Simulation summary

According to r²SCAN, tetragonal zinc indium selenide in P-42m (+1% biaxial strain in the (001) plane) (remark: without LO-TO splitting) has a highest Γ-point phonon frequency of 209 cm^-1.
According to r²SCAN, Sr3Al2O6 in I4/mmm has a hole eff. mass (directional harmonic avg.) of 1.093 mₑ.
At the HSE03 level, LaNiCuGa in R3m shows a calculated Eg of 0.0 eV.
At the HISS level, orthorhombic Rb2NbSeI2Br3 in Fmm2 shows a calculated Eg of 2.2 eV.
According to HSE06, tetragonal LaAu2Ge2 in I4/mmm (remark: without LO-TO splitting) has a highest Γ-point phonon frequency of 252 cm^-1.
At the r²SCAN level, tetragonal TiMoN in P4/nmm (on the lattice of HfMoN) shows a lowest ω_opt(Γ) (< 0 if imaginary) of 133.4 cm^-1.
According to SevenNet-l3i5 (machine-learned potential), rhombohedral Ta4Mo in R-3m (+0.75% uniaxial strain along [11-20]) (remark: without LO-TO splitting) has a highest Γ-point phonon frequency of 168 cm^-1.
According to r2SCAN-L, tetragonal CrAl3 in I4/mmm has a net spin moment of 0.0 μ_B/atom.
At the HSE06 level, Hf2VSSe5 in P3m1 shows a net spin moment of 0.1 μ_B/atom.
According to r2SCAN+SOC, orthorhombic Mg2SnZn2Te5 in Imm2 has an atomic volume of 34 Å^3/atom.
According to GGA-PBEsol, MgHfAgZn in F-43m has an atomic volume of 18 Å^3/atom.
According to GGA-PBEsol, Fr2TlGaCl6 in Fm-3m has a B0 of 23 GPa.